DFT results

When a SiH₄ surface species on ScSi(010) with Sc and Si in the topmost layer (axis lengths c < a < b) is calculated with detailed balance with unit sticking on rev-vdW-DF2 (remark: this method missed its lab check on binding energies), the common logarithm of the desorption rate coefficient k_des in s⁻¹ at 200 °C is 4.1, the common logarithm of the desorption rate coefficient k_des in s⁻¹ at 300 °C is 6.0 and the common logarithm of the desorption rate coefficient k_des in s⁻¹ at 400 °C is 7.4. We ran detailed balance with unit sticking on optB88-vdW//rev-vdW-DF2 on surface-bound CH₃NH₂ on silicon-terminated NiSi₂(111) (remark: the same calculation in rev-vdW-DF2 missed its lab check on binding energies) and found that its common logarithm of the desorption rate coefficient k_des in s⁻¹ at 200 °C is 6.1, its common logarithm of the desorption rate coefficient k_des in s⁻¹ at 300 °C is 7.8 and its common logarithm of the desorption rate coefficient k_des in s⁻¹ at 400 °C is 9.1. We ran detailed balance with unit sticking on rev-vdW-DF2 on the CH₃CHCH₂ adsorbate on an ε-TaN(10-11) slab with N termination (remark: this method missed its lab check on binding energies) and found that its common logarithm of the desorption rate coefficient k_des in s⁻¹ at 200 °C is -3.7, its common logarithm of the desorption rate coefficient k_des in s⁻¹ at 300 °C is 0.1 and its common logarithm of the desorption rate coefficient k_des in s⁻¹ at 400 °C is 2.7. We ran detailed balance with unit sticking on rev-vdW-DF2 on SiF₄ on Si-terminated tetragonal WSi₂(112) (remark: this method missed its lab check on binding energies) and found that its common logarithm of the desorption rate coefficient k_des in s⁻¹ at 200 °C is 13.1, its common logarithm of the desorption rate coefficient k_des in s⁻¹ at 300 °C is 13.2 and its common logarithm of the desorption rate coefficient k_des in s⁻¹ at 400 °C is 13.4. When Ru(10-11) with adsorbed C₂H₆ is calculated with detailed balance with unit sticking on rev-vdW-DF2 (remark: this method missed its lab check on binding energies), the common logarithm of the desorption rate coefficient k_des in s⁻¹ at 200 °C is 11.0, the common logarithm of the desorption rate coefficient k_des in s⁻¹ at 300 °C is 11.5 and the common logarithm of the desorption rate coefficient k_des in s⁻¹ at 400 °C is 11.9. When surface-bound SiH₃N(CH₃)₂ on silicon-terminated Mo₃Si(110) is calculated with detailed balance with unit sticking on RPBE//rev-vdW-DF2 (remark: the same calculation in rev-vdW-DF2 missed its lab check on binding energies), the common logarithm of the desorption rate coefficient k_des in s⁻¹ at 200 °C is 7.9, the common logarithm of the desorption rate coefficient k_des in s⁻¹ at 300 °C is 9.9 and the common logarithm of the desorption rate coefficient k_des in s⁻¹ at 400 °C is 11.2. When cyclo[CH₂CH₂CH₂CH₂CH₂CH₂CH₂CH₂](ads) on Cu(111) is calculated with detailed balance with unit sticking on optB88-vdW//rev-vdW-DF2 (remark: the same calculation in rev-vdW-DF2 missed its lab check on binding energies), the common logarithm of the desorption rate coefficient k_des in s⁻¹ at 200 °C is 8.3, the common logarithm of the desorption rate coefficient k_des in s⁻¹ at 300 °C is 9.6 and the common logarithm of the desorption rate coefficient k_des in s⁻¹ at 400 °C is 10.5. When MoCl5 adsorbed on Mo(321) is calculated with detailed balance with unit sticking on optB88-vdW//rev-vdW-DF2 (remark: the same calculation in rev-vdW-DF2 missed its lab check on binding energies; some starts fell apart, so it may be short-lived), the common logarithm of the desorption rate coefficient k_des in s⁻¹ at 200 °C is -54.4, the common logarithm of the desorption rate coefficient k_des in s⁻¹ at 300 °C is -41.8 and the common logarithm of the desorption rate coefficient k_des in s⁻¹ at 400 °C is -32.9. When Rh(CH2CHCHCH2)Cp adsorbed on Rh(211) is calculated with detailed balance with unit sticking on rev-vdW-DF2 (remark: this method missed its lab check on binding energies), the common logarithm of the desorption rate coefficient k_des in s⁻¹ at 200 °C is -23.7, the common logarithm of the desorption rate coefficient k_des in s⁻¹ at 300 °C is -16.5 and the common logarithm of the desorption rate coefficient k_des in s⁻¹ at 400 °C is -11.4. We ran detailed balance with unit sticking on RPBE//rev-vdW-DF2 on Ni(CH2CHCH2)Cp adsorbed on Ni-terminated δ-Ni2Si(100) (axes b < a < c) (remark: the same calculation in rev-vdW-DF2 missed its lab check on binding energies) and found that its common logarithm of the desorption rate coefficient k_des in s⁻¹ at 200 °C is 5.2, its common logarithm of the desorption rate coefficient k_des in s⁻¹ at 300 °C is 7.6 and its common logarithm of the desorption rate coefficient k_des in s⁻¹ at 400 °C is 9.2. We ran detailed balance with unit sticking on r²SCAN+rVV10//rev-vdW-DF2 on CH₃OH adsorbed on the Al/Co termination of CoAl(110) (remark: the same calculation in rev-vdW-DF2 missed its lab check on binding energies; the slab's lower magnetic state isn't used) and found that its common logarithm of the desorption rate coefficient k_des in s⁻¹ at 200 °C is 9.5, its common logarithm of the desorption rate coefficient k_des in s⁻¹ at 300 °C is 10.5 and its common logarithm of the desorption rate coefficient k_des in s⁻¹ at 400 °C is 11.2. We ran detailed balance with unit sticking on rev-vdW-DF2 on AlF adsorbed on the Al/Ir termination of IrAl(110) (remark: this method missed its lab check on binding energies) and found that its common logarithm of the desorption rate coefficient k_des in s⁻¹ at 200 °C is -17.1, its common logarithm of the desorption rate coefficient k_des in s⁻¹ at 300 °C is -11.4 and its common logarithm of the desorption rate coefficient k_des in s⁻¹ at 400 °C is -7.4. When SiBr2 adsorbed on Si-terminated C49-TiSi2(021) (axes a < c < b) is calculated with detailed balance with unit sticking on optB88-vdW//rev-vdW-DF2 (remark: the same calculation in rev-vdW-DF2 missed its lab check on binding energies; some starts fell apart, so it may be short-lived), the common logarithm of the desorption rate coefficient k_des in s⁻¹ at 200 °C is -4.6, the common logarithm of the desorption rate coefficient k_des in s⁻¹ at 300 °C is -0.9 and the common logarithm of the desorption rate coefficient k_des in s⁻¹ at 400 °C is 1.7. We ran detailed balance with unit sticking on optB88-vdW//rev-vdW-DF2 on PtI2 adsorbed on Si-terminated PtSi(011) (axes b < a < c) (remark: the same calculation in rev-vdW-DF2 missed its lab check on binding energies) and found that its common logarithm of the desorption rate coefficient k_des in s⁻¹ at 200 °C is -30.1, its common logarithm of the desorption rate coefficient k_des in s⁻¹ at 300 °C is -21.9 and its common logarithm of the desorption rate coefficient k_des in s⁻¹ at 400 °C is -16.1. We ran detailed balance with unit sticking on r²SCAN+rVV10//rev-vdW-DF2 on surface-bound RuH₂(PF₃)₄ on aluminum-terminated RuAl(100) (remark: the same calculation in rev-vdW-DF2 missed its lab check on binding energies; some starts fell apart, so it may be short-lived) and found that its common logarithm of the desorption rate coefficient k_des in s⁻¹ at 200 °C is 10.8, its common logarithm of the desorption rate coefficient k_des in s⁻¹ at 300 °C is 12.0 and its common logarithm of the desorption rate coefficient k_des in s⁻¹ at 400 °C is 12.8. We ran detailed balance with unit sticking on r²SCAN+rVV10//rev-vdW-DF2 on SiCl₂I₂ adsorbed on RhSi(011) (MnP type, b < a < c setting) with Si termination (remark: the same calculation in rev-vdW-DF2 missed its lab check on binding energies) and found that its common logarithm of the desorption rate coefficient k_des in s⁻¹ at 200 °C is 8.1, its common logarithm of the desorption rate coefficient k_des in s⁻¹ at 300 °C is 9.5 and its common logarithm of the desorption rate coefficient k_des in s⁻¹ at 400 °C is 10.5. We ran detailed balance with unit sticking on r²SCAN+rVV10//rev-vdW-DF2 on CH4 adsorbed on Si-terminated tetragonal MoSi2(112) (remark: the same calculation in rev-vdW-DF2 missed its lab check on binding energies) and found that its common logarithm of the desorption rate coefficient k_des in s⁻¹ at 200 °C is 11.2, its common logarithm of the desorption rate coefficient k_des in s⁻¹ at 300 °C is 11.3 and its common logarithm of the desorption rate coefficient k_des in s⁻¹ at 400 °C is 11.3. We ran detailed balance with unit sticking on r²SCAN+rVV10//rev-vdW-DF2 on SiH(CH3)3 adsorbed on Ir(111) (remark: the same calculation in rev-vdW-DF2 missed its lab check on binding energies) and found that its common logarithm of the desorption rate coefficient k_des in s⁻¹ at 200 °C is 9.2, its common logarithm of the desorption rate coefficient k_des in s⁻¹ at 300 °C is 10.2 and its common logarithm of the desorption rate coefficient k_des in s⁻¹ at 400 °C is 10.8. When W(110) with adsorbed WO₂I is calculated with detailed balance with unit sticking on optB88-vdW//rev-vdW-DF2 (remark: the same calculation in rev-vdW-DF2 missed its lab check on binding energies; some starts fell apart, so it may be short-lived), the common logarithm of the desorption rate coefficient k_des in s⁻¹ at 200 °C is -37.6, the common logarithm of the desorption rate coefficient k_des in s⁻¹ at 300 °C is -27.7 and the common logarithm of the desorption rate coefficient k_des in s⁻¹ at 400 °C is -20.9. We ran detailed balance with unit sticking on optB88-vdW//rev-vdW-DF2 on RhF4 adsorbed on Al/Rh-terminated RhAl(110) (remark: the same calculation in rev-vdW-DF2 missed its lab check on binding energies) and found that its common logarithm of the desorption rate coefficient k_des in s⁻¹ at 200 °C is -53.9, its common logarithm of the desorption rate coefficient k_des in s⁻¹ at 300 °C is -41.4 and its common logarithm of the desorption rate coefficient k_des in s⁻¹ at 400 °C is -32.5. When HCOOH adsorbed on Co(0001) is calculated with detailed balance with unit sticking on optB88-vdW//rev-vdW-DF2 (remark: the same calculation in rev-vdW-DF2 missed its lab check on binding energies), the common logarithm of the desorption rate coefficient k_des in s⁻¹ at 200 °C is 9.4, the common logarithm of the desorption rate coefficient k_des in s⁻¹ at 300 °C is 10.6 and the common logarithm of the desorption rate coefficient k_des in s⁻¹ at 400 °C is 11.4. We ran detailed balance with unit sticking on r²SCAN+rVV10//rev-vdW-DF2 on Pt(111) with adsorbed C₂H₂ (remark: the same calculation in rev-vdW-DF2 missed its lab check on binding energies) and found that its common logarithm of the desorption rate coefficient k_des in s⁻¹ at 200 °C is -14.9, its common logarithm of the desorption rate coefficient k_des in s⁻¹ at 300 °C is -9.3 and its common logarithm of the desorption rate coefficient k_des in s⁻¹ at 400 °C is -5.4. When surface-bound CO₂ on silicon-terminated CoSi₂(111) is calculated with detailed balance with unit sticking on r²SCAN+rVV10//rev-vdW-DF2 (remark: the same calculation in rev-vdW-DF2 missed its lab check on binding energies), the common logarithm of the desorption rate coefficient k_des in s⁻¹ at 200 °C is 7.4, the common logarithm of the desorption rate coefficient k_des in s⁻¹ at 300 °C is 9.0 and the common logarithm of the desorption rate coefficient k_des in s⁻¹ at 400 °C is 10.1. When CpH adsorbed on Ni/Si-terminated NiSi(010) (axes b < a < c) is calculated with detailed balance with unit sticking on optB88-vdW//rev-vdW-DF2 (remark: the same calculation in rev-vdW-DF2 missed its lab check on binding energies), the common logarithm of the desorption rate coefficient k_des in s⁻¹ at 200 °C is -4.3, the common logarithm of the desorption rate coefficient k_des in s⁻¹ at 300 °C is -0.3 and the common logarithm of the desorption rate coefficient k_des in s⁻¹ at 400 °C is 2.5. We ran detailed balance with unit sticking on r²SCAN+rVV10//rev-vdW-DF2 on CH₃CH₂CH₃ on the silicon-terminated IrSi(011) surface, Miller index referred to axes b < a < c (remark: the same calculation in rev-vdW-DF2 missed its lab check on binding energies) and found that its common logarithm of the desorption rate coefficient k_des in s⁻¹ at 200 °C is 11.1, its common logarithm of the desorption rate coefficient k_des in s⁻¹ at 300 °C is 11.7 and its common logarithm of the desorption rate coefficient k_des in s⁻¹ at 400 °C is 12.1. We ran detailed balance with unit sticking on r²SCAN+rVV10//rev-vdW-DF2 on surface-bound SiH₃Cl on silicon-terminated Mo₅Si₃(110) (remark: the same calculation in rev-vdW-DF2 missed its lab check on binding energies) and found that its common logarithm of the desorption rate coefficient k_des in s⁻¹ at 200 °C is 1.5, its common logarithm of the desorption rate coefficient k_des in s⁻¹ at 300 °C is 4.0 and its common logarithm of the desorption rate coefficient k_des in s⁻¹ at 400 °C is 5.8. When Al(N(CH3)2)Cl2 adsorbed on Al-terminated Al3Ti(110) is calculated with detailed balance with unit sticking on r²SCAN+rVV10//rev-vdW-DF2 (remark: the same calculation in rev-vdW-DF2 missed its lab check on binding energies), the common logarithm of the desorption rate coefficient k_des in s⁻¹ at 200 °C is -8.8, the common logarithm of the desorption rate coefficient k_des in s⁻¹ at 300 °C is -4.1 and the common logarithm of the desorption rate coefficient k_des in s⁻¹ at 400 °C is -0.9. We ran detailed balance with unit sticking on r²SCAN+rVV10//rev-vdW-DF2 on surface-bound SiFI₃ on silicon-terminated NbSi₂(10-12) (remark: the same calculation in rev-vdW-DF2 missed its lab check on binding energies) and found that its common logarithm of the desorption rate coefficient k_des in s⁻¹ at 200 °C is 10.1, its common logarithm of the desorption rate coefficient k_des in s⁻¹ at 300 °C is 11.3 and its common logarithm of the desorption rate coefficient k_des in s⁻¹ at 400 °C is 12.1. When NH₂CH₂CH₂NH₂ adsorbed on the Al/Ni termination of NiAl(110) is calculated with detailed balance with unit sticking on optB88-vdW//rev-vdW-DF2 (remark: the same calculation in rev-vdW-DF2 missed its lab check on binding energies), the common logarithm of the desorption rate coefficient k_des in s⁻¹ at 200 °C is 2.4, the common logarithm of the desorption rate coefficient k_des in s⁻¹ at 300 °C is 5.1 and the common logarithm of the desorption rate coefficient k_des in s⁻¹ at 400 °C is 7.0. We ran detailed balance with unit sticking on optB88-vdW//rev-vdW-DF2 on O2 adsorbed on Si-terminated ZrSi2(021) (axes c < a < b) (remark: the same calculation in rev-vdW-DF2 missed its lab check on binding energies; some starts fell apart, so it may be short-lived) and found that its common logarithm of the desorption rate coefficient k_des in s⁻¹ at 200 °C is -14.9, its common logarithm of the desorption rate coefficient k_des in s⁻¹ at 300 °C is -9.5 and its common logarithm of the desorption rate coefficient k_des in s⁻¹ at 400 °C is -5.7. We ran detailed balance with unit sticking on rev-vdW-DF2 on HN(CH₃)₂ adsorbate on the aluminum-terminated (001) face of θ-CuAl₂ (remark: this method missed its lab check on binding energies) and found that its common logarithm of the desorption rate coefficient k_des in s⁻¹ at 200 °C is 5.0, its common logarithm of the desorption rate coefficient k_des in s⁻¹ at 300 °C is 7.0 and its common logarithm of the desorption rate coefficient k_des in s⁻¹ at 400 °C is 8.4.